DFT results

Task: estimate the HSE result for Au_Si-N_Si in diamond cubic silicon (space group Fd-3m) (defect charge 0, total spin 1, approximate point group C3v) (remark: the ground state is unsure).
Answer: net spin magnetization summed over all Au sites 0.39 electrons, net spin magnetization summed over all N sites 0.01 electrons and net spin magnetization summed over all Si sites 1.60 electrons

Task: estimate the PBEsol on HSE06 geometries result for the Au_Zn defect in wurtzite zinc oxide (q = +2, S = 1/2, approximate Cs symmetry).
Answer: net spin magnetization summed over all Au sites 0.15 electrons, net spin magnetization summed over all O sites 0.72 electrons and net spin magnetization summed over all Zn sites 0.13 electrons

Task: estimate the PBEsol on HSE06 geometries result for Au on Si's site in beta-Si3N4 (space group P63/m) (charge 0, spin 1/2, about C1 symmetry) (remark: the ground state is unsure).
Answer: net spin magnetization summed over all Au sites 0.26 electrons, net spin magnetization summed over all N sites 0.69 electrons and net spin magnetization summed over all Si sites 0.05 electrons